Calculated properties

LAK ΔSCF on r2SCAN geometries run on a-In–Ga–Zn–O with cation ratio In:Ga:Zn = 1:3:2, In atom (with a share of the trapped electrons; neighbours O at 2.09, 2.10, 2.22 and 2.26 Å; nearest metal Ga at 2.68 Å; 2.65 Å from the defect) at interstitial H (charge -1; as a hydroxyl; nearest metals Ga at 2.4 Å, Zn at 2.4 Å, In at 2.7 Å, Ga at 3.0 Å and Ga at 3.0 Å) (remark: not checked against measurements; a learned potential made the glass; metals trap two of the electrons, and in HSE06 such forms are almost never as stable as charge +1; without the cell's charged background, about 0.2 eV higher per unit of positive charge) finished: In 3d chemical shift in binding energy, referenced to the average of all In sites in the defect-free film = -0.58 eV
r2SCAN+rVV10 run on pristine aluminum (111) substrate, surface Al atom (bonded to 9 Al, and to Hf of the adsorbate; 0.1 Å above the adsorbate-free surface's top heavy atom; one of 2 alike) beside intact adsorbed Hf(NEtMe)4, surface coverage 0.69 nm⁻² finished: minimum Al–Al bond length = 2.81 Å, max. Al-Al bond distance = 2.90 Å, substrate–adsorbate bond distance d(Al–Hf) = 3.23 Å
LAK on r2SCAN geometries run on amorphous indium-zinc oxide (1:1 In:Zn), Zn atom (bonded to 4 O at 1.92 to 2.02 Å) (the lower in coupling of 2 such), sample 7, generated by quenching, no defect introduced (remark: such values missed their lab check; a learned potential made the glass) finished: ⁶⁷Zn C_Q = 17.2 MHz
rev-vdW-DF2 run on atomic H adsorbed on Ru/Si-terminated CsCl-type RuSi(110) precovered with 9.3 SiCl per nm², 0.97 nm² cell (remark: the surface itself rearranges; an adsorbed state may be short-lived; the layer has a lower arrangement that the search missed) finished: minimum adsorbate–surface H–Ru distance = 1.65 Å
RPBE run on interstitial B at the coincidence interface of tetragonal MoSi2(110) with Ti-terminated TiN(111), interfacial solute density of one atom per 0.71 nm², 4:9 surface cells in coincidence at 0.1°, TiN side strained by 0.9% and 0.6% (remark: not checked against measurements; an idealized interface, with no sites tried inside the TiN) finished: segregation energy at the most stable site, relative to an interstitial site in bulk MoSi2 (negative = favourable) = -1.48 eV
r2SCAN-D4//ωB97X-D3(BJ) run on gas-phase ligand exchange SiCl(CH3)3 + SiCl(CH3)3 → SiCl2(CH3)2 + Si(CH3)4 (remark: not checked against measurements; one step's saddle wasn't found in DFT) finished: enthalpy of the singlet transition state for step 1 of 2 relative to the separated reactants at 298 K = 219.4 kJ/mol
LAK on r2SCAN geometries run on amorphous gallium-zinc oxide (5:1 Ga:Zn), O atom (bonded to 3 Ga; 2.94 Å from the defect) at an O vacancy (charge 0; the missing O was bonded to 2 Ga and 1 Zn; nearest metals Ga at 1.4 Å, Ga at 1.6 Å, Zn at 2.3 Å, Ga at 2.8 Å and Ga at 3.2 Å) (remark: such values missed their lab check; a learned potential made the glass) finished: ¹⁷O NMR quadrupolar coupling parameter C_Q = 5.45 MHz
r2SCAN on HSE06 geometries run on low quartz (silica), defect pair of substitutional zirconium on the silicon site and substitutional fluorine on the oxygen site, charge 0, spin 1/2, about C1 symmetry, nucleus: Zr with 3 O at 1.92 to 1.95 Å and 1 F at 2.24 Å, part of the defect and with the most spin (remark: not checked against measurements; this charge is never the stable one; the sign means little, as η is near 1) finished: ⁹¹Zr quadrupole coupling constant CQ = -41.0 MHz
r2SCAN with HSE06 band edges run on MgZnO2 (Pmc21), interstitial Ru, an ordered alloy, in the growth that favours it most, with chemical potentials relative to the elements of 0 eV for Ru (remark: a lower state may be missing; the defect may not keep this charge in a larger cell; an unsure finite-size correction; not checked against measurements) finished: defect formation energy at the valence band maximum (q = +5) = -0.72 eV
r2SCAN+rVV10 run on H adatom on a freestanding TiS3 monolayer (remark: depends on the cell's size; a carrier spreads over the cell; the same atoms are lower as another defect; such values missed their lab check) finished: trap level Et − Ev (+/0) = 0.23 eV, trap depth Ec − Et (+/0) = 0.29 eV, CTL (+1/0) w.r.t. vacuum = -5.36 eV
rev-vdW-DF2 run on bare hexagonal La2O3(0001), ordered monolayer of the thiol C6H6S (R-SH → RS* + H*, R = phenyl, H* on a surface anion), coverage 3.74 molecules nm⁻², 2 per surface cell (remark: includes a rearrangement of the surface) finished: mean number of adsorbate–substrate bonds = 3 per molecule, average S(molecule)–La(surface) bond distance = 3.09 Å
r2SCAN+rVV10//rev-vdW-DF2 run on atomic Al adsorbed on Al/Sc-terminated Al3Sc(111) precovered with 15.3 Al per nm², simulation cell of 2.03 nm² in the surface plane (remark: the same calculation in rev-vdW-DF2 missed its lab check on clean surfaces; an adsorbed state may be short-lived) finished: formation energy referenced to solid Al = 0.51 eV
DFT-r2SCAN run on a-In–Ga–Zn–O with cation ratio In:Ga:Zn = 3:1:1, Zn atom (bonded to 5 O; 2.59 Å from the defect) at interstitial H (charge -1; as a hydroxyl; nearest metals In at 2.3 Å, Zn at 2.3 Å, Zn at 2.6 Å, In at 2.7 Å and In at 2.8 Å) (remark: such values missed their lab check; a learned potential made the glass; it may ionize in a larger cell; metals trap two of the electrons, and in HSE06 such forms are almost never as stable as charge +1) finished: ⁶⁷Zn C_Q = -19.2 MHz, asymmetry ηQ of the quadrupole coupling tensor = 0.75
DFT-HSE06 run on a Ga vacancy near the interface of pseudomorphic In0.5Ga0.5As on InP(001), 5.2 Å into the In0.5Ga0.5As from interface 1, at a site bonded to 4 As (remark: one site in one model; the defect moves or rebonds away from this site) finished: net spin polarization N↑ − N↓ in charge state +2 = 1 Bohr magnetons, shortest distance between As atoms on opposite sides of the vacancy, charge state +2 = 2.46 Å, Hirshfeld spin population of the most spin-polarized atom, In, charge state +2 = 0.21 Bohr magnetons
r2SCAN+rVV10 run on bare Ir(100) following oxygen adsorption, 20.4 × 10¹⁴ cm⁻² O added, lateral cell area of 1.18 nm² (remark: a rebuilt layer, which a real surface needn't reach; r2SCAN+rVV10's magnetism here may be an artefact; this coverage is unstable against its neighbours, or a lower structure was missed; this method missed its lab check on level shifts) finished: electronic work function = 6.93 eV, work function change upon surface modification = 1.20 eV
DFT-r2SCAN run on trimolybdenum silicide (Pm-3n), Os solute, chemical potentials bounded by the elemental phases or spontaneous vacancy formation, competing compounds not considered (remark: not checked against measurements; a lower, disordered structure isn't counted; this route is in doubt) finished: Mo-rich equilibrium activation enthalpy of interstitial diffusion, with its most stable site as the zero of energy = 7.70 eV, Si-rich equilibrium activation enthalpy of interstitial diffusion, with its most stable site as the zero of energy = 7.81 eV